With TM, we obtain for CaSiAs2 (I-42d) a harmonic mean of the directional hole effective masses of 0.272 m_0. With DFT-PBEsol, we obtain for BaMgAsCl (P4/nmm) (remark: doubtful) a harmonic mean of the directional hole effective masses of 1.704 m_0. Calculations on YSc3S6 (No. 8) with DFT (LDA) yield a harmonic mean of the directional hole effective masses of 0.883 m_0. With r²SCAN+D3(BJ), we obtain for In2OTe2 (No. 109) (remark: doubtful) a harmonic mean of the directional hole effective masses of 0.248 m_0. With hybrid DFT (HSE06), we obtain for AgGaSnO4 (No. 82) (remark: doubtful) a harmonic mean of the directional hole effective masses of 2.975 m_0. With WC, we obtain for Ca4PbTe5 (I4/mmm) a harmonic mean of the directional hole effective masses of 0.175 m_0. Calculations on GeSSe (P21/c) with HSE06+D3(BJ) yield a harmonic mean of the directional hole effective masses of 0.737 m_0, a Hill-averaged shear modulus GH of 10.28 GPa, a Young's modulus (Voigt–Reuss–Hill average) of 25.92 GPa, a max. Γ phonon freq. (computed cell) of 436.5 cm-1 and a Poisson's ratio (Voigt–Reuss–Hill average) of 0.261. Calculations on Cs2CdZnP2 (No. 187) with TASK yield a harmonic mean of the directional hole effective masses of 0.218 m_0. With DFT (r2SCAN), we obtain for KLi2BN2 (No. 139) a harmonic mean of the directional hole effective masses of 1.264 m_0. With DFT (r2SCAN), we obtain for ordered PbS0.2Te0.8 (No. 160) a harmonic mean of the directional hole effective masses of 0.800 m_0. With DFT (r2SCAN), we obtain for Zn8SeTe7 (P-42m) a harmonic mean of the directional hole effective masses of 0.232 m_0. Calculations on YInSe2 (No. 166) with WC yield a harmonic mean of the directional hole effective masses of 0.207 m_0.